With QSGW, we obtain for SrSb (space group P-62m, hexagonal) a least direct gap by QSGW of 1.77 eV.
With QSGW, we obtain for Ga2SnTe (space group I-42d, tetragonal) a least direct gap by QSGW of 0.82 eV.
Calculations on indium monoselenide (InSe) (space group I4/mmm, tetragonal) with QSGW yield a least direct gap by QSGW of 1.69 eV. When InSe (rhombohedral, R3m) is measured, the smallest direct gap is 1.35 eV.
With QSGW, we obtain for zinc blende beryllium telluride a least direct gap by QSGW of 5.43 eV. Measurements on BeTe (F-43m) find a smallest direct gap of 4.1 eV (298 K).